r2SCAN+SOC gives the (10-10) surface of LaMgPd (space group P-62m, no. 189) (6.6 Å slab) a density of states N(E) averaged over approximately E_F ± 0.2 eV of 0.841 states/eV per atom.

optB86b-vdW gives the (110) surface of Sc2RhZn (space group Fm-3m) (4.6 Å film) a density of states N(E) averaged over approximately E_F ± 0.2 eV of 1.118 states/eV per atom.

vdW-DF3-opt2 gives the (0001) surface of IrRh3Cu3 (space group P63/m) (10.8 Å film) a density of states N(E) averaged over approximately E_F ± 0.2 eV of 1.165 states/eV per atom.

mBEEF gives the (10-10) surface of AuMg₃Pd₂Y₃ (space group P-62m, no. 189) (19.3 Å slab) a density of states N(E) averaged over approximately E_F ± 0.2 eV of 0.795 states/eV per atom.

optB88-vdW predicts that the (001) surface of epsilon-Au₃In (5.1 Å slab) has a density of states N(E) averaged over approximately E_F ± 0.2 eV of 0.402 states/eV per atom.

GGA-PBEsol predicts that Ni₄Ti (space group I4/m, no. 87) has a density of states N(E) averaged over approximately E_F ± 0.2 eV of 1.288 states/eV per atom, a G_VRH of 77.39 GPa, an E_VRH of 207.2 GPa, an elastic modulus C11 of 305.2 GPa, an elastic modulus C12 of 153.2 GPa and an elastic modulus C13 of 183.2 GPa.

HSE gives a (11-20) film of LaY4Al2 (about 8 Å thick (on the ordered crystal's own axes)) a density of states N(E) averaged over approximately E_F ± 0.2 eV of 0.906 states/eV per atom.

HSE12 predicts that Al₃In₂RhY₃ (space group P-62m, no. 189) (remark: doubtful) has a density of states N(E) averaged over approximately E_F ± 0.2 eV of 0.285 states/eV per atom.